Computed values

Formula; Space group; Theory; 5s-projected electron count per Sb site in the occupied bands; DOS-weighted average of E − E_F over occupied Sb 5s states [eV]; 5p-projected electron count per Sb site in the occupied bands; DOS-weighted average of E − E_F over occupied Sb 5p states [eV]
Au₆InSb; P4/mmm; DFT (r2SCAN); 1.9; -9.19; 3.5; -3.89